Simulation summary

When Al3BN4 in Cm is calculated with r2SCAN+rVV10, the ρ$_{calc}$ is 3.32 g/cm3, the decomposition energy (negative if stable) is 251 meV/atom and the atomization energy per atom is 5.95 eV per atom.

When tetragonal BaAl$_{11}$ in I4$_1$/amd, no. 141 is calculated with r²SCAN, the ρ$_{calc}$ is 3.18 g/cm3, the decomposition energy (negative if stable) is 47 meV/atom, the atomization energy per atom is 3.53 eV per atom and the electronic density of states at the Fermi level N(E$_F$) is 0.44 per eV per atom.

When cubic LiTiCoGe in F$\bar{4}$3m, no. 216 is calculated with r²SCAN, the ρ$_{calc}$ is 6.39 g/cm3, the decomposition energy (negative if stable) is -7 meV/atom and the atomization energy per atom is 4.22 eV per atom.

We ran r²SCAN on tetragonal HfMoAl$_6$ in P4/mmm, no. 123 and found that its ρ$_{calc}$ is 5.73 g/cm3, its decomposition energy (negative if stable) is 18 meV/atom, its atomization energy per atom is 4.57 eV per atom and its electronic density of states at the Fermi level N(E$_F$) is 0.30 per eV per atom.

When hexagonal Hf$_3$Co$_2$Zn$_3$ in P$\bar{6}$2m, no. 189 is calculated with r²SCAN, the ρ$_{calc}$ is 10.92 g/cm3, the decomposition energy (negative if stable) is 55 meV/atom, the atomization energy per atom is 4.39 eV per atom and the electronic density of states at the Fermi level N(E$_F$) is 0.62 per eV per atom.

We ran r2SCAN+rVV10 on Ce4AsS3 in I4/mmm and found that its ρ$_{calc}$ is 6.05 g/cm3, its decomposition energy (negative if stable) is 0 meV/atom, its atomization energy per atom is 5.91 eV per atom and its electronic density of states at the Fermi level N(E$_F$) is 0.68 per eV per atom.

We ran r²SCAN on rhombohedral Hf$_5$Ga$_2$C$_3$ in R$\bar{3}$m, no. 166 and found that its ρ$_{calc}$ is 11.45 g/cm3, its decomposition energy (negative if stable) is 9 meV/atom, its atomization energy per atom is 6.94 eV per atom and its electronic density of states at the Fermi level N(E$_F$) is 0.23 per eV per atom.

When CsN3O4 (phase not stated) is measured, the density is 3.05 g/cm³. We ran r²SCAN on orthorhombic CsN$_3$O$_4$ in Pca2$_1$, no. 29 and found that its ρ$_{calc}$ is 3.02 g/cm3, its decomposition energy (negative if stable) is 248 meV/atom and its atomization energy per atom is 3.76 eV per atom.

When monoclinic Sc$_6$Se$_2$S in P2$_1$/c, no. 14 is calculated with r2SCAN+rVV10, the ρ$_{calc}$ is 4.10 g/cm3, the decomposition energy (negative if stable) is 62 meV/atom, the atomization energy per atom is 5.02 eV per atom and the electronic density of states at the Fermi level N(E$_F$) is 0.68 per eV per atom.

When orthorhombic CaY$_2$O$_4$ in Pnma, no. 62 is calculated with r²SCAN, the ρ$_{calc}$ is 4.85 g/cm3, the decomposition energy (negative if stable) is 61 meV/atom and the atomization energy per atom is 6.71 eV per atom.

When monoclinic NbBr$_2$ in C2/m, no. 12 is calculated with r2SCAN+rVV10, the ρ$_{calc}$ is 4.76 g/cm3, the decomposition energy (negative if stable) is 46 meV/atom and the atomization energy per atom is 4.23 eV per atom.

We ran r2SCAN+rVV10 on hexagonal Y$_3$SnN$_2$ in P6$_3$/mmc, no. 194 and found that its ρ$_{calc}$ is 6.18 g/cm3, its decomposition energy (negative if stable) is 49 meV/atom, its atomization energy per atom is 5.95 eV per atom and its electronic density of states at the Fermi level N(E$_F$) is 0.20 per eV per atom.

In the lab, SrO2 (I4/mmm) shows a density of 4.71 g/cm³ (tetragonal, X-ray density). We ran r²SCAN on tetragonal SrO$_2$ in I4/mmm, no. 139 and found that its ρ$_{calc}$ is 4.75 g/cm3, its decomposition energy (negative if stable) is 10 meV/atom and its atomization energy per atom is 4.56 eV per atom.

We ran r²SCAN on InGeTe3 in P-31m and found that its ρ$_{calc}$ is 5.64 g/cm3, its decomposition energy (negative if stable) is -22 meV/atom and its atomization energy per atom is 2.89 eV per atom.

We ran r²SCAN on orthorhombic YGa in Cmcm, no. 63 and found that its ρ$_{calc}$ is 5.51 g/cm3, its decomposition energy (negative if stable) is -35 meV/atom, its atomization energy per atom is 4.25 eV per atom and its electronic density of states at the Fermi level N(E$_F$) is 0.53 per eV per atom.

We ran r²SCAN on tetragonal Nd$_5$Ir$_3$ in P4/ncc, no. 130 and found that its ρ$_{calc}$ is 10.42 g/cm3, its decomposition energy (negative if stable) is -26 meV/atom and its electronic density of states at the Fermi level N(E$_F$) is 0.71 per eV per atom.

We ran r²SCAN on cubic HfTa$_3$N$_6$ in Ia$\bar{3}$, no. 206 and found that its ρ$_{calc}$ is 11.30 g/cm3, its decomposition energy (negative if stable) is 35 meV/atom, its atomization energy per atom is 7.28 eV per atom and its electronic density of states at the Fermi level N(E$_F$) is 0.35 per eV per atom.

When YAlSe3 in Pm is calculated with rev-vdW-DF2, the ρ$_{calc}$ is 4.23 g/cm3 and the decomposition energy (negative if stable) is 36 meV/atom.

We ran r²SCAN on Zr4CuP in P4/mcc and found that its ρ$_{calc}$ is 6.75 g/cm3, its decomposition energy (negative if stable) is 65 meV/atom, its atomization energy per atom is 5.63 eV per atom and its electronic density of states at the Fermi level N(E$_F$) is 0.81 per eV per atom.

We ran r2SCAN+rVV10 on ScS2 in P21/c (no spin) and found that its ρ$_{calc}$ is 3.46 g/cm3 and its atomization energy per atom is 5.15 eV per atom.

When triclinic Ni$_{40}$B$_{16}$P in P1, no. 1 (spin-restricted) is calculated with r²SCAN, the ρ$_{calc}$ is 8.14 g/cm3, the atomization energy per atom is 5.32 eV per atom and the electronic density of states at the Fermi level N(E$_F$) is 0.413 per eV per atom.

We ran r2SCAN+rVV10 on La6Sn3O2 in Cmmm and found that its ρ$_{calc}$ is 6.13 g/cm3, its decomposition energy (negative if stable) is 165 meV/atom, its atomization energy per atom is 5.36 eV per atom and its electronic density of states at the Fermi level N(E$_F$) is 0.55 per eV per atom.

We ran r2SCAN+rVV10 on CaMgS2 in R-3m and found that its ρ$_{calc}$ is 2.67 g/cm3, its decomposition energy (negative if stable) is 28 meV/atom and its atomization energy per atom is 4.61 eV per atom.

We ran r2SCANh on tetragonal Ba$_{24}$Ge$_7$MoO$_{40}$ in I$\bar{4}$m2, no. 119 and found that its ρ$_{calc}$ is 6.04 g/cm3 and its decomposition energy (negative if stable) is 20 meV/atom.

When Li3NbO4 in I-43m is calculated with r²SCAN, the ρ$_{calc}$ is 3.99 g/cm3, the decomposition energy (negative if stable) is -35 meV/atom and the atomization energy per atom is 5.44 eV per atom.

We ran r²SCAN on rhombohedral Ta$_6$Nb in R$\bar{3}$, no. 148 and found that its ρ$_{calc}$ is 15.53 g/cm3, its decomposition energy (negative if stable) is 7 meV/atom, its atomization energy per atom is 7.68 eV per atom and its electronic density of states at the Fermi level N(E$_F$) is 1.24 per eV per atom.

When orthorhombic Ta$_3$SiTe$_6$ in Pnma, no. 62 is calculated with r²SCAN, the ρ$_{calc}$ is 8.14 g/cm3, the decomposition energy (negative if stable) is 0 meV/atom, the atomization energy per atom is 4.66 eV per atom and the electronic density of states at the Fermi level N(E$_F$) is 0.37 per eV per atom.

When hexagonal EuGaGe in P6$_3$/mmc, no. 194 is calculated with r²SCAN, the ρ$_{calc}$ is 7.04 g/cm3, the decomposition energy (negative if stable) is -47 meV/atom, the atomization energy per atom is 3.67 eV per atom and the electronic density of states at the Fermi level N(E$_F$) is 0.53 per eV per atom.

We ran r²SCAN on tetragonal U$_2$Pt$_2$Sn in P4$_2$/mnm, no. 136 and found that its ρ$_{calc}$ is 14.50 g/cm3, its decomposition energy (negative if stable) is -31 meV/atom, its atomization energy per atom is 5.94 eV per atom and its electronic density of states at the Fermi level N(E$_F$) is 0.77 per eV per atom.

We ran r²SCAN on cubic V$_6$CoIr in Pm$\bar{3}$, no. 200 and found that its ρ$_{calc}$ is 8.93 g/cm3, its decomposition energy (negative if stable) is 13 meV/atom, its atomization energy per atom is 5.33 eV per atom and its electronic density of states at the Fermi level N(E$_F$) is 0.56 per eV per atom.

In the lab, LaNiO3 (R-3c) shows a density of 7.219 g/cm³ (rhombohedral). When rhombohedral LaNiO$_3$ in R$\bar{3}$c, no. 167 is calculated with PBEsol, the ρ$_{calc}$ is 7.46 g/cm3, the decomposition energy (negative if stable) is -58 meV/atom and the electronic density of states at the Fermi level N(E$_F$) is 0.38 per eV per atom.

We ran r2SCAN+rVV10 on rhombohedral Ba$_2$SbI in R$\bar{3}$m, no. 166 and found that its ρ$_{calc}$ is 4.81 g/cm3, its decomposition energy (negative if stable) is -26 meV/atom and its atomization energy per atom is 3.85 eV per atom.